DFT results

Crystal, Space group, Theory, Density [g/cm³], Mean distance to the nearest neighbour [Å], Lattice constant a [Å], Lattice constant c [Å], Mean distance from the In site to its 4 nearest neighbours [Å]
trigonal Ga5InP4Sb2, #156, r2SCAN meta-GGA, 4.809, 2.421, 4.056, 20.13, 2.593